Task: estimate the HSE06, as a correction to r2SCAN+U+rVV10 result for a W₂V₂Ni₆O₁₇(0001) slab (space group No. 155).
Answer: HSE06-calculated ionization energy (IE) 10.09 eV and hybrid-functional (HSE06) electron affinity at the most stable facet 7.26 eV

Q: What does HSE06, as a correction to r2SCAN give for a Sn₃GaI₅Cl₄(0001) slab (space group No. 147) (remark: about 1.5 eV less on a face of like energy)?
A: The HSE06-calculated ionization energy (IE) is 8.04 eV and the E_vac − EC (HSE06) is 5.28 eV.

Q: What does HSE06, as a correction to r2SCAN+rVV10 give for the (010) surface of alpha-GaO(OH) (space group Pnma) (against: InP)?
A: The HSE06-calculated ionization energy (IE) is 8.65 eV and the E_vac − EC (HSE06) is 3.42 eV.

Task: estimate the HSE06, as a correction to r2SCAN result for a TaLaO₄(010) slab (space group No. 15) (against: GaN).
Answer: HSE06-calculated ionization energy (IE) 7.89 eV and E_vac − EC (HSE06) 2.21 eV

Task: estimate the HSE06, as a correction to r2SCAN+rVV10 result for a weberite-type NbGd₃O₇(011) slab (space group No. 63) (remark: the crystal distorts in a learned potential).
Answer: HSE06-calculated ionization energy (IE) 6.98 eV and E_vac − EC (HSE06) 2.68 eV

Q: What does HSE06, as a correction to r2SCAN+rVV10 give for the (010) surface of Rb2K4Mg3Si3Te6Se6 (space group C2) (remark: from the mean of two faces 0.7 eV apart; about 0.4 eV less on a face of like energy)?
A: The HSE06-calculated ionization energy (IE) is 5.01 eV and the hybrid-functional (HSE06) electron affinity at the most stable facet is 2.24 eV.

Task: estimate the HSE06, as a correction to r2SCAN+rVV10 result for a Ba₂AsF(102) slab (space group No. 14).
Answer: HSE06-calculated ionization energy (IE) 2.78 eV and hybrid-functional (HSE06) electron affinity at the most stable facet 0.84 eV

Task: estimate the HSE06, as a correction to r2SCAN+rVV10 result for an ordered CsK₀.₇₅Na₀.₂₅WS₄(011) slab (space group No. 1) (against: water).
Answer: HSE06-calculated ionization energy (IE) 5.69 eV and E_vac − EC (HSE06) 3.04 eV